Computed values

TaNbO5 (P21/m), neutral Nb interstitial, 28-atom cell | DFT-PBE | greatest distance moved by any host atom: 0.829 Å